formula & space group & system & functional & remark & result \\
\hline
Bi2O2Te & I4/mmm & +0.5% uniaxial strain along [110] & PBEsol & - & electronic density of states near the Fermi level (within about 0.2 eV) 0.058 states/eV per atom; strain energy E$_s$ 0.175 meV per atom; stress along the uniaxial loading direction (positive for tension) 0.682 GPa \\
hexagonal TiPdSi & P6$_3$mc & - & optB88-vdW & - & electronic density of states near the Fermi level (within about 0.2 eV) 0.403 states/eV per atom; total-energy difference E − E_Pnma 108.2 meV per atom \\
PtAg2CuIn2 & P3m1 & - & PBEsol & - & electronic density of states near the Fermi level (within about 0.2 eV) 0.252 states/eV per atom \\
Ba2Sc2P2O & I4/mmm & - & PBEsol & - & electronic density of states near the Fermi level (within about 0.2 eV) 0.665 states/eV per atom \\
tetragonal Ba$_2$SrInO & P4/mmm & - & WC & - & electronic density of states near the Fermi level (within about 0.2 eV) 0.721 states/eV per atom \\
orthorhombic EuPt & Cmcm & - & r2SCAN & doubtful: the average over energy may be far from the value at the Fermi level itself, and can even change the other way & electronic density of states near the Fermi level (within about 0.2 eV) 2.147 states/eV per atom \\
orthorhombic VRh & Cmmm & -2.25% uniaxial strain along [010] & PBEsol & - & electronic density of states near the Fermi level (within about 0.2 eV) 0.867 states/eV per atom; mean Fermi velocity ⟨v$_F$⟩ 2.766 10⁵ m/s; strain energy E$_s$ 5.081 meV per atom; stress along the uniaxial loading direction (positive for tension) -5.257 GPa \\
trigonal Cr$_5$Si & P-3m1 & - & mBEEF & - & electronic density of states near the Fermi level (within about 0.2 eV) 0.797 states/eV per atom \\
orthorhombic PtNiAg$_2$Al$_6$ & Amm2 & - & AM05 & - & electronic density of states near the Fermi level (within about 0.2 eV) 0.234 states/eV per atom \\
monoclinic Sr$_2$Au$_2$InGa$_5$ & C2 & on the lattice of Sr2Zn2InGa5 & BLYP & - & electronic density of states near the Fermi level (within about 0.2 eV) 0.405 states/eV per atom \\
Fe2Pd3Ni3 & Pm & +0.75% biaxial strain in the (001) plane & PBEsol & - & electronic density of states near the Fermi level (within about 0.2 eV) 1.058 states/eV per atom; spin polarization ratio near the Fermi energy -64.82 %; maximum local spin moment 2.771 μB; strain energy E$_s$ 1.556 meV per atom; mean in-plane stress (negative in compression) 2.741 GPa \\
rhombohedral Nb$_2$W$_5$ & R-3m & -2% biaxial strain in the (11-20) plane & PBEsol & - & electronic density of states near the Fermi level (within about 0.2 eV) 0.412 states/eV per atom; strain energy E$_s$ 20.35 meV per atom; mean in-plane stress (negative in compression) -10.14 GPa \\
tetragonal Mg$_2$ZrAg & I4/mmm & - & HSE06 & - & electronic density of states near the Fermi level (within about 0.2 eV) 0.353 states/eV per atom \\
CoMnNbSi2 & I-4m2, no. 119 & at the lattice parameters of MnCoZrSi2 & LDA & - & electronic density of states near the Fermi level (within about 0.2 eV) 0.950 states/eV per atom; maximum local spin moment 0.000 μB \\
Ta2SnS4Se2 & P3m1 & - & LDA (VWN) & - & electronic density of states near the Fermi level (within about 0.2 eV) 0.713 states/eV per atom \\
Ta$_2$GaC MAX phase & P6$_3$/mmc & at 8 GPa & PBEsol & - & electronic density of states near the Fermi level (within about 0.2 eV) 0.357 states/eV per atom \\